DFT-r2SCAN run on TbCo4B4 in P42/nmc, (100) surface, ending in B over half a plane of Co and TbCo2B2 (remark: 4f moments left out) finished: moment within spheres of topmost atoms (Co) = 1.21 μB
DFT-r2SCAN run on CoHfSi in Pnma, (001) slab, Hf-terminated, with Si beneath finished: moment within spheres of topmost atoms (Co) = 1.24 μB
DFT-r2SCAN run on LaMgFe2Al7 in Pbam, (010) surface, ending in Al over LaAl2 finished: moment within spheres of topmost atoms (Fe) = 2.23 μB
r2SCAN+U run on nickel carbonate in R-3c, (10-14) slab, O-terminated, with NiCO beneath finished: moment within spheres of topmost atoms (Ni) = 1.69 μB